* clean Mo(110) vs. amorphous SiO<sub>2</sub> with 4.1 OH/nm², initial uptake of MoO2Cl2 after the inhibitor (diethylamino)trimethylsilane (100 Pa; a full layer wherever it stays), under 10 Pa of precursor: transition-state theory on rev-vdW-DF2//r2SCAN+rVV10 (no better than guessing on published processes) (remark: this method missed its lab check on sticking probabilities; first steps on ideal surfaces, not a film's selectivity; one patch of a glass that a learned potential made; the slab has a lower form; this approach missed its lab check on selectivity; uptake on Mo(110) is rough) log10 of the Mo(110)/SiO<sub>2</sub> uptake rate ratio at 250 °C 11.7